DFT results

| formula | symmetry | case | method | result | measured |
|---|---|---|---|---|---|
| tetragonal bismuth oxyiodide | P4/nmm | - | HSE06 | calculated direct band gap 2.64 eV | smallest direct gap = 1.94 eV (298 K, optical absorption) |
| rhombohedral NaZrS2 | R-3m | - | rev-vdW-DF2 | magnetic moment 0.00 μB per atom | - |
| monoclinic Sn4Se3S | Pm | - | HSE06+D3 | average volume per atom 25.0 Å^3/atom | - |
| tetragonal Ni2CuGa | I4/mmm | no spin | r2SCAN | ρ_calc 9.20 g/cm3; cohesive energy per atom 4.27 eV per atom; DOS at EF 0.30 per eV per atom | - |